Simulation summary

PET-OMat-S (machine-learned potential) predicts that N3Sc2Y (Cmcm) has a volume of 12.7 Å^3/atom. Stillinger-Weber (force field) gives SSeZn2 (C2) a volume of 21.5 Å^3/atom.